Simulation summary

intermetallic LaScGa2 (Fm-3m, No. 225), (110) slab, film thickness 12.5 Å by r²SCAN => average nearest-neighbor distance ⟨d_NN⟩ 3.009 Å, separation of the film's two opposite outermost atomic planes 10.54 Å, shortest nearest-neighbor distance 2.930 Å
Y2GeSb, (001)-oriented slab, approximately 8 Å thick, indexed in the ordered unit cell, with La on the outermost Y sites by GGA-PBEsol => average nearest-neighbor distance ⟨d_NN⟩ 2.885 Å, geometric thickness (center to center of the outermost atoms) 6.934 Å, distance from a substituent to the closest unsubstituted atom of the slab 3.084 Å